Calculations on an O atom (bonded to 1 In, 1 Ga and 1 Zn; 3.16 Å from the defect) at an O vacancy holding one H (charge -1; as H on metal; the missing O was bonded to 2 In and 2 Zn; nearest metals In at 2.0 Å, Zn at 2.0 Å, In at 2.5 Å, Zn at 2.8 Å and Ga at 3.6 Å) in amorphous InGaZnO4 with LAK on r2SCAN geometries (remark: such values missed their lab check; a learned potential made the glass; it may ionize in a larger cell; metals trap two of the electrons, and in HSE06 such forms are almost never as stable as charge +1) yield a C_Q(¹⁷O) of 4.48 MHz.
Calculations on an O atom (bonded to 1 In and 2 Ga at 1.85 to 2.13 Å) in amorphous InGaZnO_x (In/Ga/Zn molar ratio 1/1/2) (sample 1, generated by quenching, no defect introduced) with HSE06 on r2SCAN geometries (remark: such values missed their lab check; a learned potential made the glass) yield a C_Q(¹⁷O) of 5.57 MHz.
Calculations on an O atom (bonded to 2 In and 2 Zn at 1.92 to 2.31 Å) in amorphous InGaZnO_x (In/Ga/Zn molar ratio 5/1/3) (sample 3, generated by quenching, no defect introduced) with HSE06 on r2SCAN geometries (remark: such values missed their lab check; a learned potential made the glass; the sign means little, as η is near 1) yield a C_Q(¹⁷O) of -3.23 MHz.
With DFT-r2SCAN, we obtain for an O atom (bonded to 4 In; 3.10 Å from the defect) at an O vacancy (charge +2; the missing O was bonded to 2 In and 1 Zn; nearest metals In at 2.0 Å, In at 2.1 Å, Zn at 2.8 Å, Zn at 3.3 Å and Zn at 3.5 Å) in amorphous indium-zinc oxide (1:1 In:Zn) (remark: such values missed their lab check; a learned potential made the glass) a C_Q(¹⁷O) of -0.92 MHz and a η$_Q$ of 0.07.
With r2SCAN with semicore states, we obtain for an O atom (bonded to 1 Ga and 3 Zn at 1.88 to 2.08 Å) in amorphous InGaZnO_x (In/Ga/Zn molar ratio 1/2/1) (sample 1, generated by quenching, no defect introduced) (remark: such values missed their lab check; a learned potential made the glass) a C_Q(¹⁷O) of -2.50 MHz.
Calculations on an O atom (bonded to 1 Ga and 2 Zn; 2.64 Å from the defect) at interstitial H (charge -1; as H on metal; nearest metals Ga at 1.6 Å, Zn at 1.9 Å, Zn at 2.6 Å, Ga at 2.7 Å and Ga at 3.1 Å) in amorphous InGaZnO_x (In/Ga/Zn molar ratio 1/3/6) with LAK on r2SCAN geometries (remark: such values missed their lab check; a learned potential made the glass; usually not the lowest form at this charge) yield a C_Q(¹⁷O) of 3.86 MHz.
Calculations on an O atom (bonded to 3 In and 1 Ga; 3.51 Å from the defect) at an O vacancy holding one H (charge +1; as H on metal; the missing O was bonded to 1 In, 1 Ga and 2 Zn; nearest metals Ga at 1.8 Å, Zn at 2.0 Å, In at 2.1 Å, Zn at 2.7 Å and Zn at 3.0 Å) in amorphous In-Ga-Zn oxide (In:Ga:Zn = 5:1:6) with DFT-r2SCAN (remark: such values missed their lab check; a learned potential made the glass) yield a C_Q(¹⁷O) of -1.98 MHz and a η$_Q$ of 0.76.
With LAK on r2SCAN geometries, we obtain for an O atom (bonded to 2 Ga and 2 Zn; 2.92 Å from the defect) at an O vacancy holding one H (charge -1; as H on metal; the missing O was bonded to 2 Ga and 1 Zn; nearest metals Ga at 1.7 Å, Ga at 1.9 Å, Zn at 2.4 Å, Ga at 2.6 Å and Ga at 3.7 Å) in amorphous InGaZnO_x (In/Ga/Zn molar ratio 2/1/1) (remark: such values missed their lab check; a learned potential made the glass; the structure isn't a minimum in HSE06; metals trap two of the electrons, and in HSE06 such forms are almost never as stable as charge +1) a C_Q(¹⁷O) of -3.35 MHz.
Calculations on an O atom (bonded to 2 In and 2 Zn at 1.96 to 2.20 Å) in amorphous InGaZnO_x (In/Ga/Zn molar ratio 1/1/4) (sample 3, generated by quenching, no defect introduced) with HSE06 on r2SCAN geometries (remark: such values missed their lab check; a learned potential made the glass) yield a C_Q(¹⁷O) of -2.70 MHz.
Calculations on an O atom (bonded to 3 In and 1 Ga at 1.84 to 2.50 Å) in amorphous InGaZnO_x (In/Ga/Zn molar ratio 2/1/2) (sample 3, generated by quenching, no defect introduced) with LAK on r2SCAN geometries (remark: such values missed their lab check; a learned potential made the glass) yield a C_Q(¹⁷O) of -4.26 MHz.
With HSE06 on r2SCAN geometries, we obtain for an O atom (bonded to 2 In and 1 Zn; to 3 In and 1 Zn without the defect; 3.85 Å from the defect) at an O vacancy holding two H (charge 0; as two H on metals; the missing O was bonded to 4 In and 1 Zn; nearest metals Zn at 1.7 Å, In at 2.4 Å, In at 2.6 Å, In at 2.7 Å and In at 2.7 Å) in amorphous indium-zinc oxide (5:1 In:Zn) (remark: such values missed their lab check; a learned potential made the glass) a C_Q(¹⁷O) of 4.66 MHz.
Calculations on an O atom (bonded to 2 In, 1 Ga and 1 Zn at 1.82 to 2.50 Å) in amorphous InGaZnO_x (In/Ga/Zn molar ratio 3/1/2) (sample 7, generated by quenching, no defect introduced) with HSE06 on r2SCAN geometries (remark: such values missed their lab check; a learned potential made the glass) yield a C_Q(¹⁷O) of -3.24 MHz.